| Formula | Space group | Method | Result |
|---|---|---|---|
| ThPt3 | Pm-3m | DFT-r2SCAN | shear modulus G 43 GPa; Young modulus 119 GPa |
| In3TaO7 | C222_1, orthorhombic | DFT-HSE06 | computed band gap 2.73 eV |
| CsTaO3 | C2/m, monoclinic | r²SCAN+rVV10 | shear modulus G 28 GPa; Young modulus 74 GPa |
| ZnMo2O7 | P21 | DFT-r2SCAN | mass density 3.39 g/cm3; formation energy with respect to competing phases 52 meV per atom; E_coh 5.23 eV/atom |
| Ta3VSb12O32 | P1 | G0W0 with spin-orbit coupling | computed band gap 3.09 eV |
| Al3VO6(001) surface | R-3, rhombohedral | r²SCAN+U | ionization potential 4.89 eV |
| CuAg3Au2(11-2) surface | C2/m, monoclinic | DFT-r2SCAN | surface formation energy 0.96 J m-2 |
| Li2ZnGeSe2S2 | Pmn2_1, orthorhombic | DD-r²SCANH with spin-orbit coupling | DD-r2SCANH minimum direct gap minus fundamental gap 0.00 eV |